DFT results

With RPBE//r²SCAN+rVV10, we obtain for the reaction O-Ga(NMe2)2* + NH3 → O-Ga(NH2)(NMe2)* + HNMe2 (co-reactant's ligand exchange; following O-H* + Ga(NMe2)3 → O-Ga(NMe2)2* + HNMe2; the grafted Ga is bonded to one O and one OH of the surface) on α-cristobalite SiO2(101) with 4.9 single silanols per nm² (1.63 nm² cell) (remark: r2SCAN+rVV10 missed its lab check on barriers; a barrierless path may exist; a higher saddle may lie on the way; the saddle covers only a later part of the step; the saddle covers only part of the step) a reverse barrier (from the adsorbed products) of 0.23 eV. With r²SCAN+rVV10, we obtain for a 5-atom silver cluster on oxygen-covered Mo(110) (1/2 monolayer, three-fold hollows, 2×1) (lowest-energy isomer identified, without surface reaction) (remark: this method missed its lab check; a larger cell may hold a lower, longer shape; rests on an intact structure that is metastable against reacting with the surface) an energy to split into adsorbed clusters of 3 and 2 atoms of -0.57 eV. Calculations on a complex of a gallium dopant on an aluminum site and an oxygen-site vacancy in theta-Al2O3 in C2/m (charge +1, spin 1/2, on the Al site with 4 O at a mean 1.77 Å and the O site with 3 Al at a mean 1.83 Å, about Cs symmetry, nucleus: O with 2 Al at 1.75 to 1.87 Å and 1 Ga at 1.83 Å, 1.83 Å from the atom with the most spin, mean of 2 alike) with HSE06 (remark: this charge is never the stable one) yield an isotropic ¹⁷O hyperfine coupling a of -35.7 MHz, an axial ¹⁷O hyperfine coupling b (A∥ = a + 2b) of -11.1 MHz, a quadrupole coupling eQVzz/h of ¹⁷O of 5.09 MHz, a field-gradient asymmetry η of 0.68, a net spin on the atom (in its Voronoi cell) of 0.064 electrons and a net s spin on the atom (in its PAW sphere) of 0.004 electrons. With transition-state theory on rev-vdW-DF2//r²SCAN+rVV10, we obtain for the reaction O-Sn(OMe)3* + H2O → O-Sn(OH)(OMe)2* + MeOH (co-reactant's ligand exchange; following O-H* + Sn(OMe)4 → O-Sn(OMe)3* + MeOH; the grafted Sn is bonded to two O of the surface) on hydroxylated bixbyite In2O3(111), with 3.4 bridging OH per nm² (1.78 nm² cell) (remark: r2SCAN+rVV10 missed its lab check on barriers; the barrier may be largely the molecule's release from another site; the products lie above the transition state) a log10 of the rate of crossing the barrier in s⁻¹ (from the gas at 1 Torr, per free site, 300 °C) of 4.2, a log10 of the rate of crossing the barrier in s⁻¹ (from the gas at 1 Torr, per free site, 400 °C) of 3.8, a log10 of the rate constant of crossing the barrier in s⁻¹ (from the adsorbed state, 100 °C) of 1.9, a log10 of the rate constant of crossing the barrier in s⁻¹ (from the adsorbed state, 200 °C) of 4.1, a log10 of the rate constant of crossing the barrier in s⁻¹ (from the adsorbed state, 300 °C) of 5.5 and a log10 of the rate constant of crossing the barrier in s⁻¹ (from the adsorbed state, 400 °C) of 6.5. Calculations on an ordered monolayer of the phosphonic acid C12H27O3P (R-PO(OH)2 → RPO3* + H2, R = dodecyl) on bare Rh(111) (3.22 molecules per nm², 1 per cell) with rev-vdW-DF2 (remark: not checked against measurements) yield a reaction energy per molecule (from the uncoated surface and the gas, negative if favourable) of -1.69 eV, a reaction energy per area (from the uncoated surface and the gas, negative if favourable) of -5.4 eV/nm² and a work function of the uncoated surface of 5.46 eV. With rev-vdW-DF2, we obtain for the reaction SiH3N(CH3)2* → N(CH3)2* + SiH3* on Si-terminated CoSi2(111) precovered with 3.4 acac per nm² (1.49 nm² cell, acac: acetylacetonate) (remark: this method missed its lab check on clean surfaces' barriers; the layer has a lower arrangement that the search missed; the surface itself rearranges; counts from the reactant's rearranged layer; the top may be too high, as its layer is in a higher form than the reactant's; it binds differently on the clean surface; the clean surface's cell may differ in width; the clean surface's value is doubtful) an energy of the transition state less that on the clean surface, both relative to the gas of 1.58 eV. Calculations on a C atom (in C10H14CuO4; bonded to O and 2 C; one of 4 alike) of the adsorbed product of the step Cu(acac)2 → Cu(acac)* + acac* on bare (111)-oriented copper surface (coverage = 1.14/nm2) with r²SCAN+rVV10 (remark: the product may have lower forms) yield a bond length C-O of 1.25 Å, a shortest bond length C-C of 1.44 Å, a longest bond length C-C of 1.50 Å and a height above the adsorbate-free surface's top heavy atom of 2.8 Å. With DD-r²SCAN, we obtain for a strontium dopant on a zirconium site in baddeleyite (ZrO2) (spin state with total moment 1 μB for defect charge +1 and 0 μB for defect charge 0) (remark: the same atoms are lower as another defect) a transition level above valence band (+1/0) of 1.14 eV and a transition level below conduction band (+1/0) of 4.87 eV. Calculations on O interstitial near the amorphous Al2O3/amorphous SiO2 interface (3.4 Å from interface 1 on the a-Al2O3 side, q = +1: 1 O + 1 Si neighbours, q = -2: 2 Si neighbours) with TASK (remark: one site in one model; includes a wider rearrangement of the stack; the defect moves or rebonds away from this site; not converged with the cell's size; an unsure charge correction; the same calculation in HSE06 missed its lab check) yield a transition level above valence band of amorphous Al2O3 (0/-2) of 0.20 eV. With r2SCAN, we obtain for BAs:Si (F-43m, N_Si = 5.7×10²⁰ cm⁻³, 1.56% of As sites) (neutral dopants on a regular lattice, r2SCAN cell of the dopant-free crystal, SOC off) (remark: not checked against measurements) a Fermi level below the valence band edge (undoped host with as many holes in jellium) of 0.252 eV. Calculations on a Ga atom (bonded to 5 O; 2.56 Å from the defect) at an O vacancy (charge +2; the missing O was bonded to 3 Ga; nearest metals Ga at 2.2 Å, Ga at 2.5 Å, Ga at 2.6 Å, Ga at 3.1 Å and Zn at 3.1 Å) in amorphous Ga-Zn oxide (Ga:Zn = 5:1) with r2SCAN (remark: such values missed their lab check; a learned potential made the glass) yield a quadrupole coupling C_Q of ⁷¹Ga of 20.7 MHz and a field-gradient asymmetry η of 0.41. With B2GP-PLYP-D3(BJ)//ωB97X-D3(BJ), we obtain for the gas-phase dissociative ionization e⁻ + Cr(C2Me2)(CO)4 → Cr(C2Me2)(CO)3⁺ + CO + 2 e⁻ (C2Me2: 2-butyne) (remark: not checked against measurements; a ground state's spin is unsure) a thermochemical threshold energy at 0 K of 9.69 eV.